First-principles data

Task: estimate the r2SCAN, for the best-conducting or the mean polarisation result for Y2SbSe in R-3m (remark: above a zero of ε1 at 1.39 eV that is too damped to count).
Answer: first plasmon energy E_p (best-conducting or mean polarisation) 15.33 eV

Q: What does phonons alone in r2SCAN, at 300 K give for Zr4NbC5 in I4/mmm?
A: The conduction-electron mean free path at 300 K calculated with r2SCAN plus any correction for spin-orbit interaction is 7.6 nm and the electron-phonon resistivity ρ_e-ph at T = 300 K is 26.70 uOhm cm.

Q: What does r2SCAN give for a (100) slab of antiperovskite Er3TlC?
A: The surface energy is 1.32 J/m².

Task: estimate the Meep, on r2SCAN with the gap of HSE06 result for Zn3CrN4 in Pmn21.
Answer: wire-grid PER at 365 nm 23.3 dB and TM transmittance of the wire-grid polarizer at 365 nm 68 %

Q: What does PBEsol give for a (110) slab of Ru2FeSi in Fm-3m?
A: The vacuum work function is 4.89 eV.

Task: estimate the r2SCAN result for the (010) surface of Zr3ZnN in Cmcm.
Answer: vacuum work function 3.91 eV

Task: estimate the r2SCAN result for Sc2OSe2 in Pnma (temperature: 300).
Answer: lattice thermal conductivity κ_L in the c direction at 300 K from the phonon BTE with the r2SCAN functional 3.24 W/m·K

Q: What does vdW-DF-cx give for trigonal barium silicide in P-3m1?
A: The crystal density is 4.31 g/cm^3, the decomposition energy (negative if stable) is -14 meV atom⁻¹ and the N(E_F) is 0.31 per eV per atom.
Measurements on it find a density of 4.26 g/cm³ (high-pressure form, EuGe2 type).

Task: estimate the Boltzmann equation in r2SCAN result for NaSb in P21/c.
Answer: proportion of κ_L due to wave-like phonon tunnelling at 300 K (Boltzmann equation, r2SCAN) 18.77 %, ratio of maximum to minimum directional lattice thermal conductivity at 300 K from the Boltzmann transport equation with the r2SCAN functional 1.97, worst-direction phonon thermal conductivity k_ph at 300 K (Boltzmann transport, r2SCAN) 0.53 W/m·K, r2SCAN average phonon linewidth-to-frequency ratio at 300 K 5.7 % and lattice thermal conductivity (κ_xx + κ_yy + κ_zz)/3 at 300 K in r2SCAN 0.717 W/m·K

Q: What does r2SCAN's bands fitted to HSE06's (with spin-orbit coupling) give for K2Mg3SiP4 in Ibam (temperature: 900, bands: hse06, carriers: holes, doping: 19)?
A: The band-gap energy of the bands employed, from HSE06 with spin-orbit coupling (SOC) is 2.25 eV.

Task: estimate the r2SCAN, from the optical spectrum result for TiOBr (titanium(III) oxybromide) in Pmmn.
Answer: Drude plasma energy ħω_p 2.97 eV

Q: What does Boltzmann equation in r2SCAN give for HgGa4As4Se in R3m?
A: The proportion of κ_L due to wave-like phonon tunnelling at 300 K (Boltzmann equation, r2SCAN) is 3.23 %, the ratio of maximum to minimum directional lattice thermal conductivity at 300 K from the Boltzmann transport equation with the r2SCAN functional is 5.14, the worst-direction phonon thermal conductivity k_ph at 300 K (Boltzmann transport, r2SCAN) is 1.07 W/m·K, the average frequency-normalised phonon linewidth at 300 K (Boltzmann transport, r2SCAN) is 2.63 % and the lattice thermal conductivity (κ_xx + κ_yy + κ_zz)/3 at 300 K in r2SCAN is 4.04 W/m·K.

Task: estimate the r2SCAN result for Ti2AlB2 in P-6m2.
Answer: shear elastic modulus 148 GPa and elastic modulus 341 GPa

Task: estimate the the Boltzmann equation for a metal (on r2SCAN's electron-phonon coupling, with PBEsol's spin-orbit correction) result for Sc5Bi4Se in I4/mmm.
Answer: conduction-electron mean free path at 300 K calculated with r2SCAN plus any correction for spin-orbit interaction 6.1 nm, resistivity due to phonon scattering at 300 K, calculated with the r2SCAN functional and any correction for spin-orbit interaction 77.07 uOhm cm, r2SCAN resistivity of a square wire of width 8 nm at 300 K, including any spin-orbit correction 103.7 uOhm cm, τ_Drude (300 K, r2SCAN, SOC-corrected where applicable) 10.5 fs, r2SCAN electrical resistivity anisotropy ratio (max/min, including any SOC correction) 1.72 and electrical resistivity due to phonon scattering at 300 K in the direction of highest conductivity (r²SCAN plus any spin-orbit coupling correction) 66.29 uOhm cm

Q: What does TASK give for K3Ta3O6(BO3)2 in P-62m?
A: The excess of the minimum direct energy gap over E_g (DFT, TASK functional) is 0.07 eV.

Q: What does r2SCAN give for Sc4Zr3O12 in R3?
A: The magnetization M is 0.00 μ_B/atom.

Q: What does r2SCAN give for Sc3ZrCu2 in P4/mmm?
A: The E_f is -0.16 eV atom⁻¹.

Q: What does Boltzmann equation in r2SCAN give for CaZn2O3 in Cmc21?
A: The proportion of κ_L due to wave-like phonon tunnelling at 300 K (Boltzmann equation, r2SCAN) is 4.11 %, the ratio of maximum to minimum directional lattice thermal conductivity at 300 K from the Boltzmann transport equation with the r2SCAN functional is 1.48, the worst-direction phonon thermal conductivity k_ph at 300 K (Boltzmann transport, r2SCAN) is 7.25 W/m·K, the average frequency-normalised phonon linewidth at 300 K (Boltzmann transport, r2SCAN) is 2.09 % and the lattice thermal conductivity (κ_xx + κ_yy + κ_zz)/3 at 300 K in r2SCAN is 8.86 W/m·K.

Q: What does r2SCAN, from the optical spectrum give for ZnMn2Te4 in Fd-3m?
A: The Drude plasma energy ħω_p is 2.35 eV.

Task: estimate the r2SCAN+rVV10 result for VZn2 in I4/mmm.
Answer: largest atomic magnetic moment 1.57 μB, magnetization 0.00 T, abs(P(E_F)) 0.00 % and energy of the lowest non-ferromagnetic order relative to the ferromagnetic state -128 meV per magnetic atom

Task: estimate the r2SCAN result for Ag2BeSnS4 in I-42m.
Answer: crystal density 4.63 g/cm^3, decomposition energy (negative if stable) 36 meV atom⁻¹ and cohesive energy E_c 3.59 eV atom⁻¹

Task: estimate the r2SCANh result for YCrO4 in I41/amd.
Answer: calculated smallest direct gap 1.59 eV, bandgap calculated with spin–orbit coupling (SOC) 1.51 eV, crystal density 4.34 g/cm^3 and decomposition energy (negative if stable) -16 meV atom⁻¹

Q: What does r2SCAN give for skutterudite iron triantimonide?
A: The calculated band gap E_g is 0.00 eV.
When FeSb3 (skutterudite, Im-3) is measured, the band gap is 0.02 eV (approximate, from transport; annealed multilayer film, electrical transport).

Q: What does r2SCAN+rVV10 give for CaGaP in Pnma?
A: The magnetization M is 0.00 μ_B/atom.

Q: What does the Bethe-Salpeter equation for an X-ray absorption spectrum (on r2SCAN's bands) give for Sr3ErRhO6 in R-3c?
A: The σ_abs at the first O K-edge XAS peak (BSE) is 1.71 Mb.

Task: estimate the Boltzmann equation in PET-MAD, on a structure that the potential relaxed and DFT didn't result for La3ScO6 in Ia-3 (temperature: 300).
Answer: κ_C/(κ_P + κ_C) at 300 K (phonon BTE, ML potential) 17.72 %, relative weight of the four-phonon channel in the scattering of phonons that carry heat, from MLIP-based Boltzmann transport at 300 K 3.1 %, thermal-conductivity-weighted median phonon mean free path at 300 K from the BTE with a machine-learning interatomic potential 40.4 nm, κ_lat (a axis, 300 K, MLIP-BTE) 3.12 W/m·K, MLIP-based phonon thermal conductivity in the b direction at 300 K from Boltzmann transport theory 3.12 W/m·K and κ_L along c at 300 K (MLIP-BTE) 3.12 W/m·K

Task: estimate the PBEsol result for Pr4GaGe3 in Pmm2.
Answer: E_f -0.82 eV atom⁻¹

Task: estimate the r2SCAN result for anti-Ruddlesden–Popper Ca4As2O in I4/mmm.
Answer: bulk modulus K 62 GPa

Q: What does G₀W₀@r2SCAN, before the exciton give for Ruddlesden-Popper distrontium titanate?
A: The calculated G₀W₀ quasiparticle gap (excitonic effects neglected) is 4.03 eV.

Q: What does r2SCAN give for a (110) slab of Ta8Mn in I4/mmm (no spin)?
A: The vacuum work function is 4.87 eV.

Q: What does r2SCAN give for MgZrO3 (magnesium zirconium trioxide) in R-3?
A: The E_f is -3.38 eV atom⁻¹.

Q: What does r2SCAN, quasi-harmonic to first order give for A15 Mo3Sn?
A: The mean linear thermal expansion coefficient at 300 K from r2SCAN is 6.6 10⁻⁶/K, the average linear thermal expansion coefficient from 300 to 1000 K calculated with r2SCAN is 7.0 10⁻⁶/K, the r2SCAN Grüneisen parameter γ at 300 K is 1.90 and the constant-volume thermal pressure coefficient at 300 K from the r2SCAN functional is 4.51 MPa/K.